DFT results

Al6RuSi2 (P31m) by r2SCAN meta-GGA -> a 6.736 Å, length of lattice vector c 3.609 Å
Al3Ni2Mn(110) surface (P4/mmm), 4.0 Å film by optPBE-vdW (remark: doubtful: it includes the strain energy of another functional's geometry) -> surface energy 1.72 J/m2
tiemannite (HgSe), point defect Fe_Hg, 1 in 27 by HSE06 hybrid DFT -> total magnetic moment per cell 4 Bohr magnetons, maximum local spin moment 3.813 Bohr magnetons
Zn3Mg2S5(100) surface (I-4m2), 7.7 Å film by r2SCAN meta-GGA -> ionisation energy 6.50 eV
Zn3AuPt2Y3 (P31m), point defect Ni_Pt, 1 in 6 by AM05 (remark: doubtful: it includes the strain energy of another functional's geometry) -> ΔE_sub 1.58 eV
Ca3SbBr3 (Pm-3m), point defect Vac_Ca⁰, 28-atom cell by DFT (PBEsol) (remark: doubtful: the moment doesn't fit the electron count, so bands are partly filled on this k-mesh) -> total magnetic moment per cell 0.831 Bohr magnetons, maximum local spin moment 0.107 Bohr magnetons
WHfBaN4(100) surface (P2_1/m), 10.8 Å film by HSE06 hybrid DFT -> computed min. direct gap 2.362 eV
SrSi2 (R-3m), point defect K_Sr, 1 in 8 by OFR2 (remark: doubtful: it includes the strain energy of another functional's geometry) -> ΔE_sub 1.36 eV